Computed values

Crystal & Symmetry & Case & Method & Remark & Result \\
\hline
intermetallic Mg3Pd2Au4Zn3 & Imm2 & - & r2SCAN meta-GGA & - & polycrystalline shear wave velocity 1.526 km/s; Debye characteristic temperature from elastic data 204.8 K \\
Ag3As2O8Sc & C2/m & nitrogen substituting for oxygen (site 1 of 3), 1/16 substitution & r2SCAN+rVV10 & - & substitution energy 4.44 eV \\
YbNiAl & P-62m & (10-10) surface, 5.7 Å film & HSE06 hybrid DFT & doubtful: it includes the strain energy of another functional's geometry & E_surf 1.04 J/m² \\
Hf2TiCN2 & P-3m1 & neutral Hf vacancy, 24-atom cell & r2SCAN meta-GGA & - & N(E) within ~0.4 eV of E_F 0.260 states/eV per atom \\
Ba5Ga5Sn & P-6m2 & Al substituting for Sn, 1 in 4 & DFT (PBEsol) & - & N(E) within ~0.4 eV of E_F 0.486 states/eV per atom \\
Nb10Ga3Sn3 & P1 & neutral Nb vacancy (next to 1 Ga, 2 Nb and 3 Sn), 32-atom cell & r2SCAN meta-GGA & - & N(E) within ~0.4 eV of E_F 0.586 states/eV per atom \\
strontium magnesium zinc germanide (SrMgZnGe2) & I-4m2 & (1 0 0) slab, film thickness 4.4 Å & r2SCAN meta-GGA & - & calculated bandgap energy 0.00 eV \\
CsPb2F5 & I4/mmm & neutral Pb vacancy, 32-atom cell & HSE06 hybrid DFT & - & calculated largest gap near E_F 3.040 eV; calculated HOMO-LUMO energy gap ΔE_HL 3.040 eV \\
intermetallic CrNi5 & P4/mmm & (1 1 0) slab, film thickness 6.9 Å & TM & doubtful & magnetic moment 0.46 μ_B/atom \\
intermetallic TaW & P-1 & (1 0 0) slab, film thickness 10.5 Å & r2SCAN meta-GGA & - & E_surf 3.38 J/m² \\
TiMo3S4Se2Te2 & Cm & - & rVV10 & - & N(E) within ~0.4 eV of E_F 0.509 states/eV per atom \\
chalcopyrite BCuSe2 & I-42d & phosphorus substituting for copper, 1/8 substitution & DD-r2SCANH & doubtful & calculated largest gap near E_F 1.573 eV \\
zirconium titanium silicide (Zr2TiSi2) & P4/mbm & (1 0 0) slab, film thickness 6.8 Å & HISS & doubtful: it includes the strain energy of another functional's geometry & E_surf 2.62 J/m² \\
Pb2SeTe & R3m & (11-20) surface, 6.5 Å film & SOGGA & - & E_vac − E_VBM 4.43 eV \\
Y3Mn3S8 & R-3m & neutral Mn vacancy (4-fold site), 28-atom cell, from the pure elements & r2SCAN meta-GGA & not the ground state; doubtful: it includes the strain energy of another functional's geometry & E_form 3.42 eV \\
scandium zirconium nitride (Sc4ZrN4) & I4/m & bismuth substituting for scandium, 1/16 substitution & DFT (PBEsol) & - & substitution energy 6.33 eV \\